* AlGa2NP2 (space group No. 156): r2SCAN meta-GGA volume 17.2 Å^3/atom